First-principles data

Mg2Zn2Se3Te (Cm), (010) surface, 6.3 Å film / PBEsol / E_vac − E_CBM 3.50 eV
CsHg2GaSe4, (001) film, about 9 Å thick (on the ordered crystal's own axes), with Cu for the outermost Hg / PBEsol / E_vac − E_CBM 5.43 eV
BaSnS3 (#62), (001) surface plane, d_slab = 14.5 Å / LDA / E_vac − E_CBM 3.70 eV
SrO4Cl2 (Ccce), sheet, 1 layer / vdW-DF3-opt2 / E_vac − E_CBM 1.89 eV
AlZrTaO6 (#102), (100) surface plane, d_slab = 4.7 Å / r2SCAN+D3(BJ)-ATM / E_vac − E_CBM 3.75 eV
PbTe2 (#205), (001) surface plane, d_slab = 11.4 Å / WC / E_vac − E_CBM 3.70 eV
TlCdBr3 (Pnma), (001) surface, 22.8 Å film / PBEsol / E_vac − E_CBM 3.39 eV
Al2CO (#122), (110) surface plane, d_slab = 7.8 Å / HSE06 / E_vac − E_CBM 3.42 eV
SnZrBr6 (#12), 2D slab, 2 layers thick / HSE06+D3 / E_vac − E_CBM 4.11 eV
GeAs2, 2D slab / PBEsol / E_vac − E_CBM 3.98 eV
Ga2TeSe (#12), 2D slab, 3 layers thick / PBEsol+D3(BJ) / E_vac − E_CBM 3.99 eV
BaSe3 (#63), (001) surface plane, d_slab = 8.8 Å / r²SCAN / E_vac − E_CBM 3.64 eV
Al2MoO6 (#136), (001) surface plane, d_slab = 4.3 Å / HSE06 / E_vac − E_CBM 3.68 eV
SrZrO3 (#15), (110) surface plane, d_slab = 11.1 Å / HSE12 / E_vac − E_CBM 1.94 eV
ScAlN2 (#156), (11-20) surface plane, d_slab = 6.6 Å / HSE06 / E_vac − E_CBM 1.82 eV
CdHfF6, (001)-oriented slab, thickness ~8 Å, Br replacing the outermost F atoms / optPBE-vdW / E_vac − E_CBM 4.91 eV
Ti2Se3 (#167), (10-11) surface plane, d_slab = 5.2 Å / HSE06 / E_vac − E_CBM 4.41 eV
SnO2 (Fd-3m), (001) surface, 6.7 Å film / HSE06@PBE / E_vac − E_CBM 4.84 eV [measured: SnO2 (P42/mnm): electron affinity 4.5 eV]
LaCu2F6 (C2/m), (010) surface, 8.1 Å film / HISS / E_vac − E_CBM 4.70 eV
Cd4SSe2Te (I-42m), (100) surface, 12.2 Å film / r²SCAN (remark: doubtful: the cell's symmetry or starting geometry may have kept it from a lower structure) / E_vac − E_CBM 4.22 eV
SrSnS2 (#8), (010) surface plane, d_slab = 8.8 Å / HSE06 / E_vac − E_CBM 2.42 eV
AgZnGaSe3 (#8), (010) surface plane, d_slab = 10.0 Å / optB86b-vdW / E_vac − E_CBM 4.42 eV
Pb3Sn2S5 (C2/m), (100) surface, 10.6 Å film / r2SCAN+rVV10 / E_vac − E_CBM 4.66 eV
NaAgC2 (#123), (110) surface plane, d_slab = 13.1 Å / PBEsol / E_vac − E_CBM 3.99 eV
CuGePS (R3m), (11-20) surface, 3.7 Å film / HSE06 / E_vac − E_CBM 3.92 eV
CsScS2 (#194), (11-20) surface plane, d_slab = 9.6 Å / PBEsol / E_vac − E_CBM 2.33 eV
Pb2Sn2SeTe3 (#166), (10-10) surface plane, d_slab = 3.8 Å / HSE12 / E_vac − E_CBM 4.33 eV
BaSnNb2O8 (C2/m), (100) surface, 13.5 Å film / r²SCAN / E_vac − E_CBM 4.22 eV
Sr2Ta2O7 (#12), (110) surface plane, d_slab = 11.2 Å / r²SCAN / E_vac − E_CBM 1.72 eV
In2TeSe (#186), 2D slab, 1L nanosheet / HSE06+D3 (remark: doubtful) / E_vac − E_CBM 4.24 eV
CaYAuSn (F-43m), (110) surface, 5.2 Å film / optB88-vdW / E_vac − E_CBM 3.26 eV
Zr2TiS4Se2 (Cm), sheet, 2 layers / HSE06+D3(BJ) (remark: doubtful) / E_vac − E_CBM 5.20 eV